compound	space group	case	functional	remark	result
pristine InP(110)	-	surface In atom (bonded to 3 P, and to O of the adsorbate; 0.4 Å below the adsorbate-free surface's top heavy atom) beside reacted H2O2 (split into O (on P) and H2O (on In)), θ = 0.68 nm⁻²	HSE06 ΔSCF on r2SCAN+rVV10 geometries	its lab check passed, but had no case like this; other products may be lower	indium 3d5/2 core-electron binding energy shift (ΔCEBE) from the same level in the substrate -0.02 eV
aqueous F⁻ etching step breaking the Si-O bond of Si(C$_{2}$H$_{5}$)(CH$_{3}$)$_{2}$-OSiH$_{3}$ (silylated oxide or low-k film cluster model)	-	3 additional explicit H₂O, etchant at 1 mol L⁻¹, associative reaction path	ωB97M-V/C-PCM//B3LYP-D4	this method missed its lab check	overall free-energy barrier ΔG‡ (25 °C, largest climb from the reactants or any earlier minimum) 88.3 kJ/mol; log10 of the Eyring rate constant per bond (s⁻¹) at 25 °C and 1 M etchant -2.7
gas-phase reaction BF$_{2}$CH$_{3}$ + HF → BF$_{3}$ + CH$_{4}$	-	-	CCSD(T)//ωB97X-D3(BJ)	-	298 K reaction enthalpy -125.8 kJ/mol
gaseous Si(OH)2(OEt)2	-	name: diethoxydihydroxysilane	G0W0@ωB97X-D3(BJ)//ωB97X-D3(BJ)	not checked against measurements	ionization energy of occupied level 17, counted from the highest, degenerate levels grouped 20.8 eV; ionization energy of occupied level 18, counted from the highest, degenerate levels grouped 24.2 eV; ionization energy of occupied level 19, counted from the highest, degenerate levels grouped 31.1 eV; ionization energy of occupied level 20, counted from the highest, degenerate levels grouped 32.1 eV
clean ($\bar{1}$11) face of HfO$_{2}$ in the monoclinic phase	-	Ge atom (in Cl3Ge; bonded to 3 Cl, and to O of the surface) of reacted GeCl4 (split into Cl3Ge (on Hf and O) and Cl (on Hf)), θ = 0.76 nm⁻²	r2SCAN ΔSCF on r2SCAN+rVV10 geometries	not checked against measurements; a 3p hole stands in for the 3d one; other products may be lower; less sure, as electrons probably drifted into a level that the hole pulls down	Ge 3d5/2 BE shift from Ge with 4 bonded Cl neighbors in GeCl$_{4}$ vapor -1.16 eV; final-state term of ΔBE(Ge 3d5/2) vs. gas-phase GeCl$_{4}$ (reference Ge bonded to 4 Cl) -1.20 eV
zinc blende gallium arsenide	No. 216	O$_\text{As}$–B$_\text{Ga}$ pair, charge +1, Cs symmetry, local vibrational mode: the 2nd highest of 4	RPBE at r2SCAN's lattice	the structure may be metastable in r2SCAN	ω$_{harm}$ (64-site cell, 1 k-point) 526 1/cm
indium zinc oxide (amorphous, 1 In per 2 Zn)	-	Zn atom (bonded to 5 O; to 6 O without the defect; 2.30 Å from the defect) at an O vacancy holding one H (charge -1; as H on metal; the missing O was bonded to 4 Zn; nearest metals Zn at 1.7 Å, Zn at 1.8 Å, Zn at 2.3 Å, Zn at 3.2 Å and Zn at 3.4 Å)	r2SCAN meta-GGA	such values missed their lab check; a learned potential made the glass; it may ionize in a larger cell; metals trap two of the electrons, and in HSE06 such forms are almost never as stable as charge +1; includes a lasting rearrangement of the glass	nuclear quadrupole coupling constant C_Q of ⁶⁷Zn -21.4 MHz; asymmetry parameter η of the electric field gradient tensor 0.25
amorphous In-Ga-Zn oxide (In:Ga:Zn = 3:1:1)	-	O atom (bonded to 3 In and 1 Ga; 3.10 Å from the defect) at an O vacancy (charge +2; the missing O was bonded to 2 In and 2 Zn; nearest metals Zn at 2.2 Å, In at 2.5 Å, Zn at 2.6 Å, In at 2.7 Å and Zn at 3.6 Å)	r2SCAN meta-GGA	such values missed their lab check; a learned potential made the glass	C_Q(¹⁷O) 4.55 MHz; asymmetry parameter η of the electric field gradient tensor 0.77
product complex of the gas-phase ligand exchange Ti(N(CH3)2)2Cl2 + Zn(C2H5)2 → Ti(N(CH3)2)2(C2H5)Cl + Zn(C2H5)Cl	-	singlet state	ωB97X-D3(BJ)	-	r_Ti–Cl (bond cleaved in the reaction) 2.56 angstrom; Mayer bond order for the titanium–chlorine bond that undergoes cleavage in the reaction 0.58; r_Zn–C (bond cleaved in the reaction) 4.37 angstrom; Mayer bond order for the zinc–carbon bond that undergoes cleavage in the reaction 0.00; r_Ti–C (bond formed during the reaction) 2.06 angstrom; Ti-C MBO (bond formed on reaction) 1.18
indium gallium oxide (amorphous, 3 In per 1 Ga)	-	O atom (neighbours Ga at 1.85 Å (which has 4 O), In at 2.14 Å (5 O), In at 2.18 Å (5 O); 2.61 Å from the defect) at an O vacancy (charge 0; the missing O was bonded to 3 In and 1 Ga; nearest metals In at 1.5 Å, In at 2.4 Å, Ga at 2.5 Å, In at 2.6 Å and In at 2.8 Å)	r2SCAN meta-GGA	such values missed their lab check; a learned potential made the glass; it may ionize in a larger cell; includes a lasting rearrangement of the glass	C_Q(¹⁷O) 4.96 MHz; asymmetry parameter η of the electric field gradient tensor 0.39
monoclinic gallium oxide	-	Zn$_\text{Ga}$–Ti$_\text{Ga}$ pair, charge +1, spin 1/2, on the Ga site with 4 O at a mean 1.84 Å and the Ga site with 6 O at a mean 2.00 Å, about C1 symmetry, nucleus: Ga with 6 O at 1.93 to 2.07 Å, 2.04 Å from the atom with the most spin	DD-PBE0 on HSE06 geometries	the isotropic part lacks core polarization	A$_{iso}$(⁶⁹Ga) -46.6 MHz; anisotropic part (A∥ − a$_{iso}$)/2 of the ⁶⁹Ga hyperfine interaction -0.14 MHz
gaseous In(tBu)2	-	name: bis(tert-butyl)indium	binary-encounter-Bethe (BEB) theory on G0W0 levels//ωB97X-D3(BJ)	this method missed its lab check	σ$_{max}$ (total electron-impact ionization) 29.5 Å²